Computed values

A sheet of HfZr2Se6 (R-3) (3 layers) was studied in r2SCAN+D3(BJ), where its harmonic average of the effective mass of holes over crystal directions equals 0.204 m0.
Within DFT (PBE), the (001) MgAl surface (P2/m, No. 10) (film 22.7 angstroms in thickness) is found to have a work function φ of 3.3 eV.
Within optB88-vdW, Ge2Si5C5 (Cm, No. 8) (remark: doubtful: it includes the strain energy of another functional's geometry) is found to have a ΔE_f of 0.6 eV/atom.
Within DFT (PBE), the (100) LiAg3Cl4 surface (C2/m, No. 12) (film 6.4 angstroms in thickness) is found to have an ionization potential of 5.9 eV.
The (10-10) surface of ScHfSi (P63/mmc) (8.1 Å film) was studied in DFT (PBEsol), where its work function φ equals 3.3 eV.
Within PBE+D3(BJ), VF4 (P21/c) is found to have a magnetization M of 0.2 μ_B/atom.
ordered In0.6Ga0.4P0.6As0.4 (Cm, No. 8) was studied in DFT (PBE), where its volume per atom equals 25 Å3/atom.
the (10-10) WZ AlAs surface (film 10.5 angstroms in thickness) was studied in DFT (PBE), where its conduction band minimum below the vacuum level equals 3.8 eV. When AlAs (F-43m) is measured, the electron affinity is 3.5 eV (approximate value).
Y2TaNbO8 (C222) was studied in DFT (r2SCAN) (remark: doubtful: it includes the strain energy of another functional's geometry), where its excess enthalpy over a mechanical mixture of I-4m2 YNbO4 and I-4m2 YTaO4 equals 0.502 meV atom⁻¹.
Within DFT (PBE), the (11-20) WC-type MoN surface (film 4.3 angstroms in thickness) is found to have a mean nearest-neighbor separation of 2.091 Å, a geometric slab thickness excluding atomic radii of 2.718 Å and a shortest nearest-neighbor distance of 2.062 Å.
A 2D sheet of WMoReS6 (Cm, No. 8) (number of layers: 1) was studied in optB88-vdW, where its electronic DOS in a window of about ±0.2 eV centered on the Fermi energy equals 0.477 states/eV per atom.
MgCdZnO3 (P2_1/m, No. 11) was studied in DFT (PBEsol), where its volume per atom equals 11 Å3/atom.